| Crystal | Space group | System | Functional | Computed bandgap energy [eV] |
|---|---|---|---|---|
| HfTaCN (11-20) | No. 166 | 4.8 Å film | HISS | 0.0 |
| TaIrSi | No. 62 | - | DFT-HSE06 | 0.0 |